DFT results

## cobalt nickel germanide Co2NiGe (P4/mmm, tetragonal)
r2SCAN results
heat of formation: -0.04 eV/atom